Relaxed structures from a DFT study of randomly placed V atoms on Ni sites in NiSi (Pnma); 12.0 per 100 lattice sites, or 24% of the Ni sites, begun with parallel moments

They can include metastable forms, forms that only their symmetry keeps from distorting, and reference structures, such as a clean host or a free molecule. Many lattices were held, and may come from another functional. Learned potentials proposed many of the starting structures, and made any amorphous part.

A periodic cell (73 Ni, 96 Si and 23 V atoms, net moment 2 μB), relaxed in PBEsol with the lattice free:
192
Lattice="0.0299 6.0565 -11.9386 -10.8599 -6.026 -5.9235 -10.8887 6.025 5.9769" pbc="T T T"
Ni -10.816 -0.565 -15.972
Si -12.571 0.759 -15.086
Si -9.067 2.392 -14.581
Si -14.628 2.262 -14.438
Ni -16.302 3.855 -13.86
Ni -10.714 0.919 -13.784
Ni -5.344 3.641 -13.813
Ni -10.795 3.751 -13.758
Ni -8.052 0.924 -13.092
Ni -8.017 3.774 -13.068
Ni -13.532 0.705 -12.984
Ni -13.557 3.917 -13.02
Si -6.357 5.256 -12.394
Si -11.748 -0.664 -12.348
Si -11.854 2.303 -12.349
Si -11.787 5.235 -12.256
Si -17.413 5.269 -12.334
Si -6.354 2.28 -12.234
Si -15.384 3.878 -11.711
Si -15.338 0.674 -11.578
Si -9.782 0.804 -11.603
Si -9.778 3.769 -11.564
Si -9.844 -2.264 -11.502
Si -4.396 3.776 -11.485
Ni -8.152 -0.737 -10.813
V -13.727 2.329 -10.841
Ni -13.575 5.223 -10.754
Ni -8.176 5.344 -10.761
Ni -2.711 5.437 -10.762
Ni -13.571 -0.713 -10.738
Ni -8.158 2.306 -10.714
Ni -19.043 5.211 -10.703
Ni -10.858 2.247 -10.14
V -16.339 2.339 -10.128
V -5.492 5.357 -10.084
V -11.006 -3.758 -10.027
V -10.91 -0.637 -10.023
Ni -10.846 5.157 -10.027
V -5.49 2.325 -9.936
V -16.357 5.235 -9.939
Si -1.626 3.835 -9.45
Si -18.136 6.836 -9.357
Si -12.487 6.765 -9.359
Si -7.168 0.734 -9.277
Si -12.7 0.862 -9.254
Si -12.524 3.712 -9.214
Si -7.236 3.904 -9.199
Si -7.22 6.816 -9.203
Si -12.631 -2.131 -9.11
Si -18.081 3.807 -9.08
Si -9.007 -0.821 -8.652
Si -3.598 5.271 -8.585
Si -14.435 8.295 -8.631
Si -9.162 8.337 -8.588
Si -9.152 2.291 -8.522
Si -14.567 2.36 -8.476
Si -14.399 5.194 -8.538
Si -9.238 5.29 -8.455
Si -14.637 -0.744 -8.449
Si -3.664 2.369 -8.446
Si -20.031 5.33 -8.406
V -16.22 6.726 -7.932
Ni -10.762 -2.118 -7.769
V -10.801 0.674 -7.834
Ni -5.347 0.71 -7.835
Ni -5.354 3.984 -7.816
Ni -5.379 6.659 -7.829
Ni -10.83 6.882 -7.791
Ni -16.226 0.817 -7.746
Ni -16.215 3.859 -7.659
Ni -10.807 9.814 -7.708
Ni -10.823 3.674 -7.619
Ni -8.116 0.676 -7.11
Ni -2.553 3.85 -7.11
Ni -13.528 6.778 -7.082
Ni -8.175 6.829 -7.076
Ni -8.202 9.749 -7.061
Ni -13.625 -2.262 -6.986
V -7.987 -2.207 -7.036
Ni -13.563 0.843 -7.036
Ni -19.032 3.736 -6.974
Ni -8.247 3.808 -7.034
V -13.499 9.876 -7.02
V -13.436 3.767 -6.871
Si -6.372 2.341 -6.56
Si -11.803 -3.743 -6.474
Si -6.374 8.268 -6.534
Si -11.954 -0.769 -6.277
Si -6.316 -0.657 -6.276
Si -17.293 2.304 -6.294
Si -17.336 5.337 -6.309
Si -6.504 5.274 -6.334
Si -11.793 5.395 -6.27
Si -11.882 8.294 -6.28
Si -11.767 11.409 -6.262
Si -11.767 2.125 -6.161
Si -4.41 0.79 -5.664
Si -4.389 3.862 -5.662
Si -9.796 -5.231 -5.593
Si -9.873 -2.229 -5.566
Si -15.326 6.837 -5.574
Si -9.879 6.82 -5.592
Si -15.404 -2.285 -5.528
Si -9.88 0.562 -5.505
Si -15.299 0.767 -5.55
Si -9.911 9.846 -5.459
Si -15.342 3.815 -5.423
Si -9.899 3.84 -5.373
V -8.082 2.231 -4.884
V -13.559 -3.82 -4.79
Ni -8.185 -3.684 -4.817
Ni -13.688 -0.837 -4.794
Ni -8.099 -0.751 -4.786
Ni -19.045 2.18 -4.777
Ni -13.624 2.189 -4.81
V -2.617 2.292 -4.811
Ni -13.64 5.398 -4.79
Ni -8.169 5.353 -4.795
V -8.074 8.322 -4.839
Ni -13.595 8.256 -4.717
V -5.537 2.308 -4.17
V -11.047 -3.744 -4.117
Ni -16.353 -0.688 -4.117
Ni -5.416 -0.622 -4.115
Ni -10.826 2.145 -4.065
Ni -16.381 2.214 -4.08
Ni -5.474 5.263 -4.096
Ni -16.374 5.366 -4.065
Ni -10.894 5.446 -4.087
Ni -10.906 8.216 -4.095
Ni -10.993 -0.878 -4.02
Si -12.602 3.78 -3.514
Si -6.996 -2.285 -3.433
Si -12.6 0.72 -3.359
Si -17.989 3.741 -3.374
Si -18.023 0.738 -3.271
Si -7.195 0.682 -3.274
Si -7.219 3.838 -3.296
Si -12.631 6.785 -3.29
Si -7.132 6.785 -3.256
Si -12.694 -2.24 -3.196
Si -1.749 0.656 -3.237
Si -9.167 -0.836 -2.61
Si -3.773 -0.789 -2.586
Si -14.636 -0.733 -2.612
Si -14.619 2.216 -2.649
Si -9.061 2.15 -2.571
Si -3.666 2.257 -2.568
Si -14.567 5.284 -2.592
Si -9.082 5.41 -2.592
Si -9.146 8.292 -2.601
Si -20.032 2.321 -2.544
V -10.775 3.803 -1.972
Ni -5.401 0.816 -1.915
Ni -10.855 6.717 -1.878
Ni -10.831 9.814 -1.926
Ni -16.301 0.722 -1.821
Ni -10.841 0.747 -1.808
Ni -5.431 3.739 -1.845
Ni -16.243 3.8 -1.808
Ni -13.581 3.678 -1.235
Ni -8.198 3.815 -1.164
Ni -8.161 0.561 -1.114
Ni -2.669 0.677 -1.107
Ni -18.93 0.903 -1.071
Ni -13.533 6.825 -1.117
Ni -8.098 6.87 -1.099
V -13.519 0.776 -1.045
Si -6.506 2.239 -0.507
Si -11.784 8.309 -0.498
Si -11.739 2.332 -0.393
Si -11.962 5.241 -0.424
Si -6.427 5.276 -0.434
Si -17.209 2.255 -0.299
Si -4.483 0.69 0.223
Si -15.405 0.549 0.343
Si -9.931 6.84 0.263
Si -9.917 0.642 0.432
Si -9.979 3.854 0.363
Si -15.279 3.791 0.457
V -13.612 2.134 1.007
V -8.239 2.25 1.086
Ni -13.603 5.287 1.133
V -8.261 5.319 1.132
Ni -16.265 2.089 1.817
Ni -5.498 2.139 1.785
Ni -10.927 2.267 1.82
Ni -10.928 5.377 1.843
Si -12.577 3.784 2.638
Si -7.177 3.757 2.582
Si -9.133 5.274 3.44
Ni -10.787 6.725 4.103

A periodic cell (73 Ni, 96 Si and 23 V atoms, net moment 1.6 μB), relaxed in PBEsol with the lattice free:
192
Lattice="-0.0075 -0.0078 -11.9217 -10.9021 -9.0266 -0.013 -10.9062 9.0292 -0.0008" pbc="T T T"
Si -9.869 -2.292 -11.594
Si -15.391 -2.228 -11.563
Si -4.477 -2.208 -11.564
Si -4.604 0.772 -11.597
Si -4.578 3.635 -11.616
Si -15.367 3.802 -11.572
Si -9.931 3.8 -11.596
Si -9.913 6.85 -11.607
Si -9.771 -5.312 -11.541
Si -20.814 0.73 -11.521
Si -9.919 0.785 -11.485
Si -15.382 0.742 -11.358
V -13.7 -3.837 -11.035
Ni -13.576 -0.897 -10.873
Ni -13.648 2.306 -10.854
Ni -8.246 5.358 -10.859
Ni -19.093 -0.726 -10.781
Ni -8.261 -0.75 -10.807
Ni -2.894 -0.567 -10.802
Ni -19.089 2.145 -10.784
Ni -8.26 2.207 -10.791
Ni -2.847 2.211 -10.802
Ni -13.678 5.296 -10.841
Ni -8.197 -3.707 -10.74
Ni -10.855 -3.819 -10.193
Ni -10.827 -6.748 -10.052
Ni -16.412 -3.854 -10.141
Ni -10.898 -0.833 -10.114
Ni -5.571 -0.706 -10.09
Ni -10.975 2.373 -10.107
V -11.066 5.404 -10.101
Ni -10.961 8.217 -10.052
V -5.546 -3.693 -9.993
Ni -16.397 -0.825 -10.023
Ni -16.377 2.346 -10.028
V -5.569 2.244 -9.924
Si -12.628 -5.292 -9.456
Si -12.6 0.718 -9.459
Si -12.566 -2.406 -9.364
Si -7.34 3.801 -9.407
Si -12.906 6.904 -9.404
Si -7.191 -5.346 -9.331
Si -18.029 -2.279 -9.346
Si -7.231 -2.158 -9.265
Si -18.043 0.722 -9.327
Si -7.298 0.731 -9.263
Si -1.66 0.797 -9.349
Si -12.712 3.806 -9.319
Si -14.506 -0.908 -8.761
Si -14.588 -3.733 -8.702
Si -14.556 2.326 -8.688
Si -9.157 5.24 -8.659
Si -9.148 -3.696 -8.566
Si -20.055 -0.84 -8.621
Si -3.803 -0.626 -8.552
Si -3.631 2.247 -8.553
Si -9.321 2.308 -8.554
Si -9.1 -6.847 -8.534
Si -9.194 -0.746 -8.549
Si -14.734 5.233 -8.45
V -11.003 6.705 -7.97
V -10.875 -5.28 -7.884
Ni -10.888 0.636 -7.862
V -5.476 3.716 -7.853
Ni -10.825 -8.356 -7.848
Ni -16.278 -2.252 -7.816
Ni -10.821 -2.246 -7.778
Ni -5.461 -2.098 -7.788
V -16.143 0.674 -7.821
Ni -5.477 0.805 -7.755
Ni -10.927 3.885 -7.799
Ni -16.367 3.618 -7.731
Ni -8.11 -5.263 -7.129
Ni -8.179 -2.227 -7.057
Ni -2.772 -2.242 -7.134
Ni -19.035 0.639 -7.116
V -13.681 0.671 -7.13
Ni -8.225 0.834 -7.086
Ni -2.665 0.817 -7.063
Ni -8.207 6.687 -7.108
V -13.496 -5.185 -7.037
V -13.511 -2.303 -7.032
V -13.57 3.747 -7.016
V -8.122 3.812 -7.042
Si -6.446 -3.76 -6.42
Si -11.83 2.17 -6.44
Si -11.778 -6.875 -6.308
Si -11.657 -3.751 -6.25
Si -17.307 -3.702 -6.282
Si -17.384 -0.822 -6.317
Si -11.787 -0.76 -6.259
Si -1.09 -0.753 -6.348
Si -6.509 -0.673 -6.346
Si -17.384 2.162 -6.29
Si -6.466 2.223 -6.216
Si -11.962 5.36 -6.171
Si -10.044 6.864 -5.682
Si -9.858 -5.366 -5.638
Si -4.555 -2.259 -5.638
Si -15.412 -2.169 -5.573
Si -20.747 0.696 -5.591
Si -9.863 0.8 -5.558
Si -4.426 0.798 -5.579
Si -10.085 3.751 -5.614
Si -15.376 3.693 -5.454
Si -4.537 3.71 -5.518
Si -9.831 -2.24 -5.448
Si -15.407 0.677 -5.44
Ni -13.58 -6.66 -4.879
V -13.614 -3.751 -4.909
Ni -8.198 -3.792 -4.859
Ni -2.911 -0.842 -4.908
Ni -13.57 2.046 -4.921
Ni -19.117 -0.884 -4.847
Ni -13.578 -0.806 -4.839
Ni -8.17 -0.742 -4.797
Ni -19.11 2.217 -4.782
Ni -8.284 2.365 -4.793
V -8.4 5.302 -4.811
Ni -13.728 5.394 -4.725
Ni -10.872 -3.889 -4.071
Ni -16.303 -3.678 -4.103
Ni -5.45 -3.729 -4.142
Ni -10.81 -0.661 -4.077
Ni -5.562 -0.71 -4.145
Ni -16.5 2.184 -4.099
Ni -10.932 2.233 -4.121
Ni -5.544 2.154 -4.094
Ni -10.976 8.308 -4.128
V -10.91 -6.887 -3.986
Ni -16.441 -0.824 -4.044
V -10.906 5.341 -3.969
Si -1.902 0.666 -3.504
Si -12.686 3.693 -3.504
Si -7.173 -5.253 -3.426
Si -7.163 -2.298 -3.414
Si -18.094 0.652 -3.382
Si -7.243 0.817 -3.357
Si -7.199 3.817 -3.384
Si -18.074 -2.296 -3.263
Si -12.495 -2.255 -3.349
Si -12.585 0.703 -3.341
Si -12.708 6.92 -3.327
Si -12.59 -5.28 -3.248
Si -14.561 2.206 -2.858
Si -3.727 2.16 -2.773
Si -14.553 -0.861 -2.739
Si -20.082 -0.767 -2.672
Si -9.153 -3.816 -2.6
Si -9.129 -0.732 -2.553
Si -3.87 -0.717 -2.626
Si -9.22 2.295 -2.591
Si -9.026 -6.798 -2.52
Si -14.48 -3.678 -2.512
Si -14.604 5.373 -2.533
Si -9.151 5.327 -2.404
V -10.974 -8.265 -1.91
Ni -5.487 -2.308 -1.885
Ni -10.757 -2.244 -1.886
Ni -5.502 0.826 -1.859
V -16.242 3.701 -1.926
Ni -10.94 3.723 -1.886
V -5.356 3.77 -1.948
Ni -10.922 6.965 -1.851
Ni -10.762 -5.373 -1.799
Ni -16.296 -2.242 -1.824
V -16.19 0.68 -1.823
Ni -10.854 0.774 -1.817
Ni -13.601 3.668 -1.264
Ni -13.646 -5.464 -1.183
Ni -8.122 -2.311 -1.176
V -2.659 0.778 -1.152
Ni -8.058 -5.224 -1.15
Ni -19.032 -2.129 -1.083
Ni -13.508 -2.094 -1.146
Ni -2.722 -2.061 -1.121
Ni -19.048 0.653 -1.141
V -13.702 0.759 -1.134
Ni -8.186 0.795 -1.127
Ni -8.168 3.723 -1.114
Si -11.836 -3.796 -0.536
Si -11.988 5.317 -0.547
Si -11.807 -0.759 -0.398
Si -6.521 -0.761 -0.446
Si -11.889 2.285 -0.395
Si -6.491 2.291 -0.35
Si -6.494 5.271 -0.425
Si -6.391 -3.784 -0.347
Si -17.312 -0.751 -0.279
Si -17.337 2.24 -0.344
Si -11.858 -6.717 -0.239
Si -1.008 -0.722 -0.222

A periodic cell (73 Ni, 96 Si and 23 V atoms, net moment 0.6 μB), relaxed in PBEsol with the lattice free:
192
Lattice="5.3852 0.0317 -11.85 10.8527 6.1007 5.9433 5.4087 -12.215 0.0484" pbc="T T T"
V 8.034 -0.851 -10.774
Ni 8.015 -6.691 -10.688
Ni 7.949 -3.685 -10.678
V 10.806 -9.908 -9.969
V 10.612 -6.893 -9.938
Ni 10.89 -3.92 -9.911
V 5.432 -0.694 -9.887
Si 8.909 -8.458 -9.377
Si 14.477 -8.395 -9.317
Si 9.206 -2.317 -9.256
Si 9.122 0.821 -9.315
Si 9.018 -5.178 -9.247
Si 7.085 -6.836 -8.488
Si 7.123 -3.731 -8.483
Si 12.446 -0.699 -8.464
Si 12.665 -9.782 -8.417
Si 12.467 -6.936 -8.411
Si 7.333 -0.769 -8.393
Si 12.596 -3.88 -8.347
V 5.468 0.829 -7.902
Ni 10.808 -5.286 -7.751
Ni 10.906 -2.344 -7.781
Ni 10.842 0.869 -7.829
V 16.185 -8.238 -7.718
Ni 5.502 -2.22 -7.719
Ni 10.837 -8.524 -7.616
Ni 16.312 -5.351 -7.65
V 8.244 -8.438 -7.07
Ni 8.168 -5.346 -7.059
Ni 13.543 -2.174 -7.054
Ni 13.524 0.777 -7.056
Ni 13.557 3.905 -7.128
Ni 13.581 -5.472 -6.955
Ni 8.231 -2.344 -6.992
Ni 8.193 0.877 -7.021
V 13.744 -8.321 -6.877
Si 4.423 -0.747 -6.393
Si 9.857 -0.739 -6.38
Si 9.899 -6.836 -6.291
Si 9.886 -3.798 -6.279
Si 15.164 2.304 -6.348
Si 15.207 5.402 -6.296
Si 15.185 -3.831 -6.239
Si 15.238 -0.726 -6.227
Si 9.933 2.243 -6.232
Si 9.9 -9.983 -6.095
Si 15.328 -6.737 -6.03
Si 6.448 -5.334 -5.576
Si 11.787 -5.307 -5.584
Si 17.054 3.827 -5.595
Si 6.473 -8.326 -5.511
Si 6.441 -2.323 -5.521
Si 11.889 -2.261 -5.519
Si 6.42 0.801 -5.528
Si 11.82 0.791 -5.536
Si 17.177 0.867 -5.493
Si 11.838 3.78 -5.541
Si 11.836 -8.354 -5.373
Si 17.267 -5.408 -5.433
Si 17.126 -2.27 -5.368
Ni 8.13 -6.804 -4.779
Ni 8.099 -3.856 -4.835
Ni 18.853 -3.94 -4.799
Ni 8.032 -0.714 -4.823
Ni 13.523 -0.651 -4.781
Ni 13.515 2.32 -4.753
Ni 8.122 -9.997 -4.715
Ni 18.906 -6.955 -4.674
Ni 13.452 -6.741 -4.677
Ni 13.512 -3.925 -4.722
Ni 8.104 2.274 -4.695
Ni 5.384 -3.871 -4.107
Ni 5.411 -0.776 -4.13
Ni 10.836 -9.917 -3.963
V 5.276 -6.803 -4.044
Ni 10.79 -6.749 -4.037
Ni 16.147 -3.853 -4.004
V 10.806 -3.77 -3.99
V 10.746 -0.776 -4.037
Ni 16.19 -0.663 -4.014
V 10.725 2.256 -3.975
Ni 16.15 2.415 -4.038
Ni 16.307 -6.954 -3.908
Si 9.14 -8.362 -3.365
Si 3.712 -2.315 -3.399
Si 8.907 -2.259 -3.405
Si 3.701 0.682 -3.368
Si 14.445 -8.293 -3.292
Si 19.764 -5.358 -3.289
Si 9.084 -5.335 -3.285
Si 14.539 -2.25 -3.348
Si 14.559 0.852 -3.32
Si 14.583 -5.381 -3.243
Si 8.985 0.671 -3.23
Si 14.496 3.806 -3.223
Si 7.119 -3.833 -2.653
Si 1.783 -0.973 -2.735
Si 17.884 -3.814 -2.579
Si 12.635 -0.704 -2.594
Si 7.259 -9.836 -2.489
Si 7.114 -6.777 -2.522
Si 12.481 -6.759 -2.46
Si 12.673 -3.789 -2.522
Si 6.989 -0.786 -2.506
Si 12.508 2.209 -2.475
Si 7.144 2.297 -2.527
Si 17.965 -6.927 -2.291
V 10.81 -2.283 -1.96
Ni 5.453 -8.487 -1.855
Ni 16.339 0.917 -1.865
Ni 10.883 -8.427 -1.804
Ni 5.44 -5.157 -1.786
Ni 5.445 -2.425 -1.785
Ni 16.275 -2.295 -1.819
Ni 10.787 0.598 -1.787
Ni 5.422 0.847 -1.849
Ni 10.759 3.861 -1.806
Ni 16.281 -5.37 -1.737
Ni 10.849 -5.202 -1.738
Ni 2.766 0.573 -1.211
Ni 13.516 -8.37 -1.084
Ni 8.186 -8.201 -1.106
Ni 18.99 -5.189 -1.082
Ni 8.073 -2.327 -1.144
Ni 8.052 0.745 -1.089
Ni 13.639 0.751 -1.102
Ni 13.567 3.646 -1.082
V 8.226 -5.222 -1.04
Ni 13.594 -5.25 -1.023
V 2.78 -2.339 -1.033
V 13.61 -2.174 -0.985
Si 4.441 -6.747 -0.473
Si 15.453 -0.653 -0.452
Si 9.806 2.231 -0.483
Si 9.75 -9.896 -0.421
Si 15.229 -6.854 -0.352
Si 4.556 -0.778 -0.435
Si 9.911 -6.85 -0.334
Si 15.316 -3.784 -0.289
Si 9.729 -0.796 -0.325
Si 15.293 2.32 -0.339
Si 4.463 -3.815 -0.157
Si 9.863 -3.68 -0.18
Si 6.325 -11.569 0.23
Si 6.314 -8.302 0.261
Si 11.767 0.726 0.337
Si 11.737 3.691 0.319
Si 6.409 -5.423 0.45
Si 11.839 -5.265 0.437
Si 11.709 -2.272 0.445
Si 6.34 0.817 0.377
Si 11.815 -8.363 0.454
Si 17.186 -5.22 0.503
Si 6.482 -2.386 0.515
V 13.456 5.308 0.97
V 7.905 -9.962 1.078
Ni 13.523 -6.888 1.103
Ni 7.989 -0.67 1.141
V 13.627 -0.726 1.117
Ni 8.095 2.257 1.104
Ni 13.452 2.251 1.119
Ni 8.058 -6.953 1.156
Ni 13.473 -3.719 1.181
Ni 8.109 -3.872 1.308
Ni 16.217 -6.973 1.774
Ni 5.415 -0.739 1.801
Ni 10.735 2.229 1.819
Ni 5.405 2.322 1.783
Ni 10.831 -6.784 1.864
Ni 16.252 -3.615 1.877
Ni 10.797 -0.746 1.898
V 10.725 -3.813 2.077
Si 14.558 -5.328 2.433
Si 9.135 3.814 2.497
Si 8.999 -2.177 2.589
Si 9.095 0.76 2.598
Si 9.08 -5.516 2.706
Si 14.49 0.897 2.707
Si 14.491 -2.313 2.755
Si 12.613 -6.805 3.289
Si 12.445 2.272 3.346
Si 12.686 -3.866 3.405
Si 12.592 -0.708 3.416
Si 7.136 2.312 3.351
V 16.395 -5.409 3.893
V 10.916 -2.356 4.124
Ni 10.809 0.682 4.115
Ni 10.803 3.83 4.067
Ni 13.602 -5.394 4.799
Ni 13.574 0.889 4.89
V 13.583 -2.314 5.035
Si 15.316 -4.002 5.536
